First-principles data

HSE06@PBE gives the (11-20) face of aluminum indium oxide (AlInO<sub>3</sub>) (#161) (5.2 Å thick) an ionisation energy of 7.65 eV. DFT-LDA gives a sheet of InGaSe2 (P-3m1) (3 layers) (remark: doubtful) an ionisation energy of 5.55 eV. r²SCAN+D3(BJ)-ATM predicts that the (010) face of sodium lithium carbide (Na<sub>5</sub>LiC<sub>6</sub>) (#44) (12.1 Å thick) has an ionisation energy of 4.89 eV. DFT (PBE) predicts that the (100) surface of Sc3Al2N5 (C2/m) (8.8 Å film) has an ionisation energy of 4.78 eV. HSE06@PBE gives a sheet of TlGaSSe (remark: doubtful) an ionisation energy of 5.84 eV. DFT (PBEsol) gives antifluorite Li<sub>2</sub>S(111) surface (16.5 Å thick) an ionisation energy of 4.66 eV. DFT (PBE) predicts that the (0001) surface of β-Ge3N4 (P63/m) (4.7 Å film) has an ionisation energy of 6.11 eV. HSE06@PBE predicts that Ge<sub>2</sub>SiN<sub>4</sub>(010) surface (#11) (6.1 Å thick) has an ionisation energy of 7.01 eV.